First-principles data

pristine Si0.5Ge0.5(100) with buckled dimers in a p(2×2) arrangement, surface Si atom (bonded to Si and 2 Ge, and to C of the adsorbate; 0.5 Å below the adsorbate-free surface's top heavy atom) beside reacted Pt(MeCp)Me3 (split into C8H13Pt (on Ge and Si) and CH3 (on Si)), surface coverage 0.82 nm⁻² by r2SCAN+rVV10 (remark: one random arrangement of the alloy; other products may be lower) → silicon–silicon bond length 2.35 angstrom, distance from Si to its nearest bonded Ge neighbour 2.40 angstrom, largest bond length d(Si–Ge) 2.56 angstrom, d(Si–C_ads) 2.03 angstrom